First-principles data

Crystal, Symmetry, Case, Theory, Remark, Result, observed
Na2ScTlCl6, R3, "neutral Sc-on-Tl antisite, 40-atom cell", LDA, -, computed largest gap near E_F 2.906 eV; computed occupied-unoccupied gap 0.000 eV, -
Na2ScSbSeS3, Pm, -, PBEsol, -, atomic volume 21.8 A^3/atom, -
Ag₅Cu₂, "R3̄m, #166", "substitutional Zn impurity at the Ag site (ZnAg) (site 1 of 3), 1 of 20 replaced", r2SCAN+D3(BJ), doubtful, ΔE_sub -0.17 eV, -
Y2AsSb, R-3m, "Hf substituting for Y, 1 in 14", PBEsol, -, N(E) within ~0.4 eV of E_F 0.190 states/eV per atom, -
Ba₄CaZn(101) surface, "P4/mmm, #123", film thickness 8.0 Å, r²SCAN, -, work function 2.37 eV, -
InBiS₂, "C2/m, #12", -, PBEsol, -, ΔE_f -0.45 eV per atom, -
KSmF₄, "Pnma, #62", -, OFR2, -, maximum local spin moment 4.725 Bohr magnetons, -
Sc₅Sb₄Se, "Immm, #71", "neutral antisite Se on the Sb sublattice (SeSb) (site 1 of 2), 30-atom simulation cell", PBEsol, -, N(E) within ~0.4 eV of E_F 0.351 states/eV per atom, -
RuRhCoAl₃, "P4mm, #99", "substitutional Ga impurity at the Al site (GaAl) (next to 4 Rh and 4 Ru), 1 of 12 replaced", PET-MAD-S 1.6 (machine-learned potential), -, ΔE_sub 0.82 eV, -
MgHf₄N₅, -, "(001) film, around 9 Å thick, {100} surface in the parent cubic setting, substitutional Zn on the outermost Mg sites", r²SCAN, -, work function 1.78 eV, -
Zr₅Ni₃, "P4̄m2, #115", -, SevenNet-0 (machine-learned potential), -, atomic volume 17.9 A^3/atom, -
wurtzite MnTe, -, -, r²SCAN, not the ground state, maximum local spin moment 4.460 Bohr magnetons, "MnTe (NiAs type, P63/mmc): ordered moment 5 μB (for Mn)"